Computed values

| Compound | Case | Method | Average length of bonds to Mg [Å] |
|---|---|---|---|
| Mg-doped polar orthorhombic Hf₀.₅Zr₀.₅O₂ (Pca2₁) with Mg on 6.25% of cation sites and charge-compensating vacancies on 3.12% of O sites | (001) layer biaxially strained by 0%, one Hf₁₅Zr₁₅Mg₂O₆₂ quasirandom cell, no configurational averaging | r2SCAN+rVV10 | 2.075 |